r2SCAN with half a core hole run on amorphous InGaZnO4 (cooled at 3 K/ps), mean spectrum of 8 random O atoms, defect-free, quenched sample 7, 1 eV broadening, energy scale calibrated to ZnO's measured peak (remark: such values missed their lab check; a learned potential made the glass) finished: E_onset (O K-edge, σ = 0.25 Mb) = 532.07 eV, O K-edge XAS centroid (528–548 eV) = 538.97 eV, O K-edge NEXAFS peak energy (sole peak) = 536.0 eV
r2SCAN with a full core hole run on amorphous indium gallium zinc oxide with an atomic ratio of In:Ga:Zn = 1:4:1, O atom (neighbours Zn at 1.95 Å (which has 5 O), Ga at 1.98 Å (5 O), Ga at 1.99 Å (5 O), Ga at 2.02 Å (5 O)), defect-free, quenched sample 6, 1 eV broadening, energy scale calibrated to ZnO's measured peak (remark: such values missed their lab check; a learned potential made the glass) finished: E_onset (O K-edge, σ = 0.25 Mb) = 532.79 eV, O K-edge XAS centroid (528–548 eV) = 539.08 eV, photon energy of the 1st of 2 absorption maxima at the oxygen K edge = 535.2 eV, energy of the 2nd of 2 peaks in the O K-edge XANES = 538.6 eV